{"compound": "La2Pd2In", "space_group": "P4/mbm", "system": "neutral antisite lanthanum on the palladium sublattice, supercell size: 30 atoms", "method": "HISS", "density of states N(E) averaged over approximately E_F ± 0.4 eV [states/eV per atom]": 0.542}
{"compound": "CaLa2Pd2", "space_group": "P4/mbm", "system": "neutral vacant calcium site, supercell size: 30 atoms", "method": "DFT (r2SCAN)", "density of states N(E) averaged over approximately E_F ± 0.4 eV [states/eV per atom]": 0.811}
{"compound": "Hf5Ti3C8", "space_group": "Cm", "system": "boron-on-carbon substitution (site 4 of 8), substitution level 1/24", "method": "HISS", "density of states N(E) averaged over approximately E_F ± 0.4 eV [states/eV per atom]": 0.111}
{"compound": "HfTi3Ni3Si5", "space_group": "Pm", "system": "neutral antisite silicon on the titanium sublattice (next to 3 Ni, 7 Si and 2 Ti), supercell size: 24 atoms", "method": "hybrid DFT (HSE06)", "remark": "doubtful: a label or description may not fit the structure that was computed", "density of states N(E) averaged over approximately E_F ± 0.4 eV [states/eV per atom]": 0.396}
{"compound": "HfTiIr2Co2Zn2", "space_group": "P-4m2", "system": "Ta substituting for Ti, 1 in 4", "method": "r2SCAN+SOC", "density of states N(E) averaged over approximately E_F ± 0.4 eV [states/eV per atom]": 0.456}
{"compound": "BaCaIr2N2", "space_group": "P-4m2", "system": "neutral N interstitial, 24-atom cell", "method": "DFT (r2SCAN)", "remark": "doubtful", "density of states N(E) averaged over approximately E_F ± 0.4 eV [states/eV per atom]": 0.301}
{"compound": "TiV5Pd3", "space_group": "Fmm2", "method": "DFT (PBEsol)", "density of states N(E) averaged over approximately E_F ± 0.4 eV [states/eV per atom]": 1.449, "enthalpy of mixing ΔH_mix from the I4/mmm end members Ti2Pd and V2Pd [meV/atom]": 9.129}
{"compound": "Sc3Ru3Ge2Si", "space_group": "P-62m", "system": "neutral vacant scandium site, supercell size: 27 atoms", "method": "DFT (LDA)", "density of states N(E) averaged over approximately E_F ± 0.4 eV [states/eV per atom]": 0.477}
{"compound": "NbWS3Se", "system": "Bi substituting for Se in a sheet, 1 in 6", "method": "DFT (PBEsol)", "density of states N(E) averaged over approximately E_F ± 0.4 eV [states/eV per atom]": 0.455}
{"compound": "SnGeTe3", "system": "isolated sheet", "method": "DFT (PBEsol)", "remark": "doubtful: the average over energy may be far from the value at the Fermi level itself, and can even change the other way", "density of states N(E) averaged over approximately E_F ± 0.4 eV [states/eV per atom]": 0.388}
{"compound": "Sc5Si6", "space_group": "P2/m", "system": "magnesium-on-scandium substitution (site 2 of 3), substitution level 1/20", "method": "r2SCAN+D3(BJ)", "density of states N(E) averaged over approximately E_F ± 0.4 eV [states/eV per atom]": 0.404}
{"compound": "ZrNbAl4", "space_group": "F-43m", "system": "neutral Nb vacancy, 24-atom cell", "method": "hybrid DFT (HSE06)", "density of states N(E) averaged over approximately E_F ± 0.4 eV [states/eV per atom]": 0.449}